Formula & Space group & Case & Theory & Remark & Result \\
\hline
PdGdSb & - & (101̄0)-oriented slab, around 8 Å in thickness & HSE06 & - & ionisation energy 4.5 eV \\
AgCsS₃(010) surface & C2/c & 12.9 Å thick layer & r²SCAN+D3(BJ) & - & ionisation energy 5.0 eV \\
Ag₂MgSiSSe₃(010) surface & Cm & 16.2 Å thick layer & PBEsol+D3(BJ) & doubtful: it includes the strain energy of another functional's geometry & surface formation energy 0.7 J m-2 \\
W₂VB₂ & P4/mbm & C dopant on a B site (C_B), 1 out of 12 & r²SCAN & - & cell length a 5.862 angstrom; unit cell dimension c 3.132 angstrom; average distance from the dopant atom to the nearest neighboring atom 1.980 angstrom; change in average atomic volume -0.443 % \\
CuCo₇Ta₃Ti & P3m1 & Ir dopant on a Co site (Ir_Co) (next to 6 Co), 1 out of 21 & r²SCAN & doubtful & N(E) within ~0.4 eV of E_F 1.022 states/eV per atom; spin polarization near the Fermi level -6.49 %; total spin magnetic moment of the cell 30.21 μ_B; highest spin magnetic moment among all atomic sites 1.666 μ_B \\
PbSn₃Au₂Sr₃ & Cm & - & PBEsol & - & longitudinal wave velocity of the polycrystalline aggregate 3.097 km/s; transverse acoustic velocity v_T in polycrystalline form 1.667 km/s; Debye temperature from elastic constants 181.8 K \\
AuIrBa₂Ge(110) surface & P4/nmm & 6.5 Å thick layer & HSE12s & - & calculated E_g 0.0 eV \\
Mn2AlSi & - & (100) film, about 8 Å thick (on the ordered crystal's own axes), with In for the outermost Al & r²SCAN & - & WF 4.3 eV \\